Computed values

| formula | space group | method | computed bandgap of the junction crystal including SOC [eV] |
|---|---|---|---|
| RbCu5Se3 | Pmma | HSE06 with spin-orbit coupling, on the junction's k-mesh | 0.82 |
| Ca₃SnH₂ | No. 63 | HSE06 with spin-orbit coupling, on the junction's k-mesh | 0.51 |
| AgCuInGaTe₄ | No. 82 | HSE06 with spin-orbit coupling, on the junction's k-mesh | 0.81 |